DFT results

| formula | space group | case | theory | remark | average inverse phonon lifetime due to defects at 1.5 THz [ns⁻¹] | average inverse phonon lifetime due to defects at 2 THz [ns⁻¹] | average inverse phonon lifetime due to defects at 3 THz [ns⁻¹] | average inverse phonon lifetime due to defects at 4 THz [ns⁻¹] | average inverse phonon lifetime due to defects at 6 THz [ns⁻¹] |
|---|---|---|---|---|---|---|---|---|---|
| beta-Ga₂O₃ | C2/m | Alᵢ center, defect charge +3, concentration 1e20 cm⁻³, carrier-phonon scattering not included | r²SCAN + T-matrix and Boltzmann transport | this method missed its lab check on dopants that give free carriers; the defect's scattering is probably a little low | 13 | 89 | 230 | 170 | 180 |